crystal	symmetry	system	theory	remark	result
gaseous InF(dmp)	-	name: (3-dimethylaminopropyl)fluoroindium	ωB97M-V//ωB97X-D3(BJ)	not checked against measurements	adiabatic IE 5.97 eV
amorphous Si3N4 with 4.3 NH2 and 4.3 NH per nm²	-	reaction Hf(NMe2)4 → HfC8H24N4* (in which the surface's N-Si bond parts; Hf(NMe2)4 = tetrakis(dimethylamido)hafnium), 1.16 nm² cell	ωB97M-V//r2SCAN+rVV10	r2SCAN+rVV10 missed its lab check on barriers; its edge-sharing tetrahedra may be unusually reactive; one patch of a glass that a learned potential made; the slab has a lower form	ETS relative to the separated reactants -0.07 eV
outward diffusion of B at the ferromagnetic Co(0001) surface	-	B areal density 2.1 nm⁻², from the energetically preferred site 2.15–4.3 Å below the surface to that in the top 2.15 Å	BEEF-vdW + harmonic transition-state theory on rescaled rev-vdW-DF2 geometries and vibrations	not checked against measurements; a lower route may have been missed	log₁₀[k(200 °C)/s⁻¹] -4.1; log₁₀[k(300 °C)/s⁻¹] -1.0; log₁₀[k(400 °C)/s⁻¹] 1.1
polar Pca2₁ phase of Hf₀.₅Zr₀.₅O₂ with 6.25 cat.% Cd and compensating vacancies on 3.12% of O sites	-	zero external stress, random alloy modelled by one Hf₁₅Zr₁₅Cd₂O₆₂ SQS	r2SCAN+rVV10	not checked against measurements	mean optical dielectric constant 4.84
V_S near the interface of amorphous HfO₂ deposited on monolayer MoS₂	-	1.5 Å deep in single-layer MoS₂ (interface 2), Mo-coordinated site, CN = 3	HSE06+D3(BJ)	one site in one model; a broken-symmetry spin state; this method missed its lab check	effective electron correlation energy, U_eff, of the defect in charge state 0 1.26 eV; effective electron correlation energy, U_eff, of the defect in charge state -1 0.54 eV
bare Mo(110)	-	Si atom (in C5H13O2Si; bonded to 2 O and C, and to 2 Mo of the surface) of reacted Si(nPr)(OMe)3 (split into C5H13O2Si (on Mo) and CH3O (on Mo)), coverage 0.65 per nm²	PBEsol ΔSCF on r2SCAN+rVV10 geometries	its lab check passed, but had no case like this; other products may be lower	Si 2p3/2 XPS peak position on a Fermi-referenced binding-energy scale calibrated with one measured line 100.85 eV
gas-phase reaction Sc(nPr)3 → Sc(nPr)2 + nPr	-	-	CCSD(T)//PBE0-D3(BJ)	not checked against measurements	BDE at 298 K 306.8 kJ mol⁻¹
the aqueous cleavage of the Si-O bond of Si(OSiH3)2(OH)-OSiH3 (a cluster model of SiO2) by H2O2 (keeping its O-O bond)	-	3 further explicit waters, etchant at 1 mol/L, an alternative to the lowest path found, associative path	PBE0-D3(BJ)/SMD//B3LYP-D4	this method missed its lab check	Gibbs free energy of activation ΔG‡ at 25 °C for the greatest climb from the reactants or any previously reached minimum 91.5 kJ mol⁻¹
Hf(OtBu)4 adsorbed on TiN(111), with a full layer of NH in the places of the next N	-	molecular adsorption, coverage 0.68 nm⁻²	r2SCAN+rVV10	not checked against measurements; an idealized termination	adsorption energy (negative if bound) -1.07 eV
gaseous CoCl2	-	partial pressure 10 Pa in 100 Pa of N₂	ωB97M-V//PBE0-D3(BJ)	not checked against measurements; spin-contaminated; a ground state's spin is unsure	log10 of the equilibrium fraction of formula units present as monomers at 100 °C -3.1; log10 of the equilibrium fraction of formula units present as monomers at 200 °C -1.2; log10 of the equilibrium fraction of formula units present as monomers at 300 °C -0.1; log10 of the equilibrium fraction of formula units present as monomers at 400 °C 0.0
the gas-phase reaction BH3 + NH3 → BH2(NH2) + H2	-	-	PBE0-D3(BJ)	not checked against measurements	reaction enthalpy ΔHr at T = 298 K -140.4 kJ mol⁻¹; entropy change of the reaction at 298 K and 1 bar -22 J/(mol K)
ordered Hf₀.₅Zr₀.₅O₂	Pc, #7	O interstitial adjacent to a H interstitial defect, polar orthorhombic phase, Hf and Zr in alternate (001) planes, charge +1, at a 3-fold site of O, C1 symmetry, local vibrational mode: the highest of 4, mainly a stretch of O-H	r²SCAN	-	1D anharmonic fundamental frequency along this mode 3434 cm^-1; anharmonic wavenumber of the first overtone 6668 cm^-1; anharmonic fundamental frequency with H replaced by D 2536 cm^-1; hydrogen-to-deuterium ratio of anharmonic vibrational wavenumbers 1.354; relative anharmonic shift from the harmonic wavenumber -5.2 %